the first reaction intermediate formed when HF breaks the Si-O bond of Si(OH)3-OSiH3 (a model cluster for SiO2) in water (4 further explicit waters, etchant at 1 mol/L, associative path; at this point: adduct) was studied in B3LYP-D4/C-PCM, where its Si-O bond distance (bond to the leaving group) equals 1.760 Å, its interatomic distance between Si and F in the new bond equals 1.736 Å and its ∠(new bond, bond to LG) equals 179 °.